{"formula": "adsorbate-free Co(0001)", "case": "surface Co atom (bonded to 9 Co, and to Cl of the adsorbate; 0.1 Å above the adsorbate-free surface's top heavy atom; one of 5 alike) beside the adsorbed product of the step TiCl4 → TiCl3* + Cl*, adsorbate coverage of 1.19 per nm²", "xc": "RPBE ΔSCF on r²SCAN+rVV10 geometries", "remark": "its lab check passed, but had no case like this; the product may have lower forms; about the mean of a spin-split line", "Co 2p3/2 binding energy shift relative to the substrate peak [eV]": -0.21}
{"formula": "(111)-oriented CoSi2 with a bare surface ending in the atomic planes Si, Co, Si", "case": "surface Co atom (bonded to 7 Si, and to Al of the adsorbate; 0.6 Å below the adsorbate-free surface's top heavy atom) beside intact adsorbed Al(NMe2)3, adsorbate coverage of 0.91 per nm²", "xc": "PBEsol ΔSCF on r²SCAN+rVV10 geometries", "remark": "its lab check passed, but had no case like this", "Co 2p3/2 binding energy shift relative to the substrate peak [eV]": 0.02}